Mg3Rh2Cu (Cmmm) | r²SCAN+rVV10 | volume per atom: 14.6 A^3/atom
NbTa2C2 (R-3m), on the lattice of NbV2C2 | r2SCAN | DOS within ~0.2 eV of EF: 0.260 states/eV per atom